Calculated properties

Within r²SCAN, Cu<sub>3</sub>CS<sub>4</sub> [I-42m, No. 121] (+0.5% uniaxial strain along [001]) is found to have a strain-induced change in total energy of 0.109 meV atom⁻¹ and a uniaxial normal stress (compression negative) of 0.381 GPa.
TiSnPtS6 [P3m1] (-1.6% biaxial strain in the (0001) plane) was studied in r2SCAN+rVV10, where its strain-induced change in total energy equals 6.639 meV atom⁻¹ and its mean in-plane stress (negative in compression) equals -3.194 GPa.
SiC<sub>2</sub>N<sub>4</sub> [Pn-3m, No. 224] (+2% biaxial strain in the (001) plane) was studied in WC, where its strain-induced change in total energy equals -0.519 meV atom⁻¹ and its mean in-plane stress (negative in compression) equals -0.210 GPa.
Ag2SiSeTe2 [Cmc21] (+1.6% biaxial strain in the (100) plane, other dimensions held) was studied in GGA-PBEsol, where its strain-induced change in total energy equals 4.767 meV atom⁻¹ and its mean in-plane stress (negative in compression) equals 1.707 GPa.
ordered Ba<sub>0.25</sub>Ca<sub>0.75</sub>GeO<sub>3</sub> [Pm, No. 6] (-1.2% biaxial strain in the (100) plane) was studied in GGA-PBEsol, where its strain-induced change in total energy equals 3.530 meV atom⁻¹ and its mean in-plane stress (negative in compression) equals -4.146 GPa.
Within GGA-PBEsol, Sn<sub>3</sub>Pb<sub>3</sub>Cd<sub>2</sub>S<sub>8</sub> [Pmm2, No. 25] (+1% uniaxial strain along [100]) is found to have a strain-induced change in total energy of 0.427 meV atom⁻¹ and a uniaxial normal stress (compression negative) of 0.660 GPa.
Mg2CdZnO4 [Pm] (+1.6% uniaxial strain along [100], other dimensions held) was studied in MACE-MPA-0+D3(BJ) (machine-learned potential), where its strain-induced change in total energy equals 1.706 meV atom⁻¹ and its uniaxial normal stress (compression negative) equals 2.619 GPa.
Hg3BiI3 [Pm] (-3% uniaxial strain along [010]) was studied in r²SCAN, where its strain-induced change in total energy equals 1.840 meV atom⁻¹ and its uniaxial normal stress (compression negative) equals -0.464 GPa.
Sc<sub>2</sub>OS<sub>2</sub> [P4/nmm, No. 129] (+1.2% biaxial strain in the (001) plane) was studied in SevenNet-0 (machine-learned potential), where its strain-induced change in total energy equals 2.866 meV atom⁻¹ and its mean in-plane stress (negative in compression) equals 2.150 GPa.
Within CHGNet 0.3.0 (machine-learned potential), Bi<sub>2</sub>LaO<sub>4</sub>Cl [P4/mmm, No. 123] (-0.5% biaxial strain in the (001) plane) is found to have a strain-induced change in total energy of 0.439 meV atom⁻¹ and a mean in-plane stress (negative in compression) of -0.760 GPa.
Within r²SCAN, ordered Mg<sub>0.8</sub>Zn<sub>0.2</sub>Se<sub>0.2</sub>Te<sub>0.8</sub> [Cm, No. 8] (+0.75% biaxial strain in the (001) plane) is found to have a strain-induced change in total energy of 0.617 meV atom⁻¹ and a mean in-plane stress (negative in compression) of 0.421 GPa.
Within PET-OMat-S (machine-learned potential), ordered Ba<sub>0.5</sub>Ca<sub>0.5</sub>Pb<sub>2</sub> [Pnma, No. 62] (+1.5% biaxial strain in the (010) plane) is found to have a strain-induced change in total energy of 2.578 meV atom⁻¹ and a mean in-plane stress (negative in compression) of 0.773 GPa.
Within EAM (force field), CuCoTi [I4mm, No. 107] (+0.8% biaxial strain in the (001) plane) (remark: doubtful: it relaxed to a cell whose proportions differ from the given one's by over 8%) is found to have a strain-induced change in total energy of 0.372 meV atom⁻¹ and a mean in-plane stress (negative in compression) of 0.568 GPa.
ordered Ta<sub>0.2</sub>Nb<sub>0.8</sub>Ru [P2/m, No. 10] (+1.6% uniaxial strain along [001]) was studied in r²SCAN (remark: doubtful), where its strain-induced change in total energy equals 2.648 meV atom⁻¹.
A sheet of ZrSe3 (+4.8% biaxial strain in its plane) was studied in GGA-PBEsol, where its strain-induced change in total energy equals 36.83 meV atom⁻¹ and its avg. in-plane σ<sub>2D</sub> (tension > 0) equals 4.453 N/m.
CdMg<sub>2</sub>S<sub>2</sub>Te [Cmc2<sub>1</sub>, No. 36] (+4.5% biaxial strain in the (001) plane) was studied in r²SCAN, where its strain-induced change in total energy equals 26.06 meV atom⁻¹ and its mean in-plane stress (negative in compression) equals 3.340 GPa.
Within rVV10, C8H7SbTe2 [P21] (-0.5% biaxial strain in the (001) plane) (remark: doubtful: the cell isn't fully relaxed) is found to have a strain-induced change in total energy of 0.134 meV atom⁻¹ and a mean in-plane stress (negative in compression) of -0.161 GPa.
Within SevenNet-l3i5 (machine-learned potential), Zn<sub>3</sub>AuCd<sub>2</sub> [R-3m, No. 166] (+2% biaxial strain in the (0001) plane) is found to have a strain-induced change in total energy of 1.987 meV atom⁻¹ and a mean in-plane stress (negative in compression) of 0.879 GPa.
Within PET-MAD-S 1.6 (machine-learned potential), K<sub>4</sub>OBr<sub>2</sub> [I4/mmm, No. 139] (+2% uniaxial strain along [110]) is found to have a strain-induced change in total energy of 0.738 meV atom⁻¹ and a uniaxial normal stress (compression negative) of 0.394 GPa.
palladium (+0.75% biaxial strain in the (111) plane) was studied in MEAM (force field), where its strain-induced change in total energy equals 1.409 meV atom⁻¹ and its mean in-plane stress (negative in compression) equals 1.995 GPa.
Within PET-OMAD-S (machine-learned potential), BiIn<sub>5</sub>Au<sub>6</sub> [R32, No. 155] (+3% uniaxial strain along [1-100]) is found to have a strain-induced change in total energy of 1.409 meV atom⁻¹ and a uniaxial normal stress (compression negative) of 0.575 GPa.
ordered Hf<sub>0.5</sub>Zr<sub>0.5</sub>O<sub>2</sub> [I4<sub>1</sub>/a, No. 88] (+1% biaxial strain in the (001) plane) was studied in MACE-MPA-0 (machine-learned potential), where its strain-induced change in total energy equals 3.821 meV atom⁻¹ and its mean in-plane stress (negative in compression) equals 5.234 GPa.
PtCo<sub>4</sub>Mn [P2/m, No. 10] (+4.5% uniaxial strain along [100]) was studied in MACE-MPA-0 (machine-learned potential), where its strain-induced change in total energy equals 20.18 meV atom⁻¹ and its uniaxial normal stress (compression negative) equals 11.13 GPa.
IrNb [P4/mmm, No. 123] (+1% uniaxial strain along [001]) was studied in r²SCAN (remark: doubtful), where its strain-induced change in total energy equals 1.665 meV atom⁻¹.